First-principles data

Formula & Space group & Functional & Optical dielectric constant (real part, 633 nm) & Imaginary part of the relative permittivity at 633 nm \\
\hline
Sc2Ir4AlSi3 & P-4m2 & DFT-r2SCAN & 2.5 & 16 \\
Sc3ZrAg2 & P4/mmm & DFT-r2SCAN & -5.5 & 12 \\